DFT results

Ga6PdLa(102) surface [P4/mmm, No. 123] by RPBE (remark: on (102), nearest to Ga and Pd) → energy of CH4's fragments side by side in RPBE 0.96 eV
LaRu2B2 [Fddd], (111) surface by RPBE (remark: on (111), C next to La and Ru, H to B and Ru) → energy of CH4's fragments side by side in RPBE -0.11 eV
CuPt-ordered Ga0.5Al0.5As(11-20) surface [R3m, No. 160] by RPBE (remark: on (11−20), C next to Al, H to As) → energy of CH4's fragments side by side in RPBE 0.89 eV
Zn15Ag2Tb2(0001) surface [R-3m, No. 166] by RPBE (remark: on the TbZn3 side of (0001), next to Tb and Zn) → energy of CH4's fragments side by side in RPBE 0.63 eV